First-principles data

Q: What does r2SCAN shifted to the HSE06 gap give for Dion–Jacobson Nb$_2$PrRbO$_7$ (Imma) (remark: 4f levels left out)?
A: The onset of direct absorption at 1 per μm is 3.84 eV, the computed onset above band gap is 0.39 eV, the onset of direct absorption at 10 per μm is 5.18 eV, the direct absorption at 589 nm is 0.00 per μm and the efficiency of an ideal solar cell 0.5 μm thick by direct absorption is 0.3 %.

Task: estimate the r2SCAN+rVV10 shifted to the HSE06 gap result for C$_9$H$_4$FeN$_2$O$_4$ (P2$_1$/c).
Answer: onset of direct absorption at 1 per μm 3.20 eV, computed onset above band gap 0.04 eV, onset of direct absorption at 10 per μm 5.22 eV, direct absorption at 589 nm 0.00 per μm and efficiency of an ideal solar cell 0.5 μm thick by direct absorption 1.9 %

Q: What does r2SCAN shifted to the HSE06 gap give for RbGeSbO$_5$ (Pna2$_1$)?
A: The onset of direct absorption at 1 per μm is 4.96 eV, the computed onset above band gap is 0.65 eV, the onset of direct absorption at 10 per μm is 5.49 eV, the direct absorption at 589 nm is 0.00 per μm and the efficiency of an ideal solar cell 0.5 μm thick by direct absorption is 0.0 %.

Task: estimate the r2SCAN shifted to the HSE06 gap + spin-orbit coupling result for CaH2At2 (C2/m).
Answer: onset of direct absorption at 1 per μm 3.69 eV, computed onset above band gap 0.23 eV, onset of direct absorption at 10 per μm 4.03 eV, direct absorption at 589 nm 0.00 per μm and efficiency of an ideal solar cell 0.5 μm thick by direct absorption 0.5 %